Calculated properties

When the (CH3)2NNH2* → N(CH3)2* + NH2* step on acac-precovered Ir(111) (3.1 acac nm⁻²) (1.61 nm² cell, acac: acetylacetonate) is calculated with RPBE//rev-vdW-DF2 (remark: the layer has a lower arrangement that the search missed; the layer rearranges into a higher form than its reference, and a lower one may exist; the search may have missed a lower arrangement of the layer; the reactant is unbound in this method, so this means little), the activation energy from the adsorbed reactant is 2.18 eV.
When the reaction Al(CH3)2(Cp)* → Al(CH3)2* + (Cp)* on Al-terminated Ni2Al3(10-11) is calculated with optB88-vdW//rev-vdW-DF2 (remark: the same calculation in rev-vdW-DF2 missed its lab check; an adsorbate's ring lies on the surface, and has nearly left its metal), the activation energy from the adsorbed reactant is 0.09 eV.
When the reaction Al(CH2CHCH2)(C2H5)* → Al(CH2CHCH2)* + C2H5* on Al-terminated NiAl(100) is calculated with RPBE//rev-vdW-DF2 (remark: the barrier may be far too high, as the path may not begin at the reactant's lowest pose), the activation energy from the adsorbed reactant is 1.26 eV.
We ran RPBE//rev-vdW-DF2 on the surface reaction Mo(CH2CHCH2)4(ads) → Mo(CH2CHCH2)3(ads) + CH2CHCH2(ads) on NH-covered Mo(110) (9.1 NH per nm²) (1.75 nm² cell) (remark: the layer rearranges into a higher form than its reference, and a lower one may exist; the layer has a lower arrangement that the search missed; the reactant is unbound in this method, so this means little) and found that its activation energy from the adsorbed reactant is 0.74 eV.